Simulation summary

| Crystal | Symmetry | Case | Method | Remark | ¹³⁹La isotropic hyperfine coupling constant [MHz] | Axial component T of the ¹³⁹La A-tensor (A∥ = a_iso + 2T) [MHz] |
|---|---|---|---|---|---|---|
| hexagonal La2O3 | P-3m1 | Hf on La's site next to a vacancy of La, charge -3, spin 1/2, about C1 symmetry, nucleus: La with 7 O at 2.33 to 2.75 Å, 6.8 Å from the atom with the most spin | r2SCAN on HSE06 geometries | not fully relaxed; probably depends on the cell's size; the isotropic part lacks core polarization | 13.8 | -0.32 |